formula & space group & case & functional & remark & result \\
\hline
Ag2LaYSe4 & P2/m & - & PBEsol+SOC & - & calculated energy gap 1.46 eV \\
Ga7P2As5 & R3m & - & GFN1-xTB (tight binding) & - & cell volume per atom 23.5 Å³ per atom \\
Ti$_2$Ru$_2$CN & Imm2 & - & hybrid DFT (HSE06) & - & electronic DOS in a window of about ±0.2 eV centered on the Fermi energy 0.455 states/eV per atom \\
Sr3LaFe4C4 & I4mm & - & DFT-PBEsol & - & elastic modulus C$_{33}$ 83.06 GPa; elastic modulus C$_{44}$ 8.51 GPa; ν$_{VRH}$ 0.276 \\
ordered In$_2$S$_{0.5}$Se$_{0.5}$ & C2/m & - & PET-OMAD-S (machine-learned potential) & without LO-TO splitting & ω$_{max}$(Γ) 166 cm-1 \\
ordered BeZnTe$_{0.5}$Se$_{1.5}$ & Pm & - & DFT (r2SCAN) & - & calculated energy gap 1.94 eV \\
CaFe$_2$Si$_2$ & I4/mmm & -1% uniaxial strain along [100] & DFT-PBEsol & - & lowest Γ-point phonon frequency excluding acoustic modes (imaginary reported as negative) 190.5 cm-1 \\
B$_6$AsP$_3$Sb$_2$ & P1 & - & DFT (r2SCAN) & doubtful & average ε$_∞$ 9.868; long-wavelength refractive index n$_∞$ averaged over polarisation directions 3.141 \\
ordered InAs$_{0.25}$P$_{0.25}$Sb$_{0.5}$ & I-4 & - & DFT (r2SCAN) & - & cell volume per atom 30.9 Å³ per atom \\
CsSnH & P21/m & - & PBEsol+SOC & - & cell volume per atom 32.3 Å³ per atom \\
KTlS & P2$_1$/m & - & hybrid DFT (HSE06) & - & cell volume per atom 32.5 Å³ per atom \\
Rh3Ag2Sb & P-3m1 & +2.4% biaxial strain in the (0001) plane, other dimensions held & hybrid DFT (HSE06) & - & electronic DOS in a window of about ±0.2 eV centered on the Fermi energy 0.601 states/eV per atom; strain energy 21.36 meV atom⁻¹; avg. in-plane stress (+ = tension) 8.440 GPa \\
Fe$_2$Ni$_2$Tl & R-3m & - & DFT (r2SCAN) & - & lowest Γ-point phonon frequency excluding acoustic modes (imaginary reported as negative) 133.8 cm-1 \\
Ca$_2$SnS$_3$ & P-3m1 & - & DFT (r2SCAN) & - & cell volume per atom 23.9 Å³ per atom \\
PtCd2 & Cmcm & on the lattice of PtAg2 & HISS & - & electronic DOS in a window of about ±0.2 eV centered on the Fermi energy 0.244 states/eV per atom \\
CuAl & Pm-3m & +2.4% biaxial strain in the (001) plane & HISS & - & electronic DOS in a window of about ±0.2 eV centered on the Fermi energy 0.219 states/eV per atom; mean carrier speed at the Fermi energy 10.60 10⁵ m/s; avg. in-plane stress (+ = tension) -0.423 GPa \\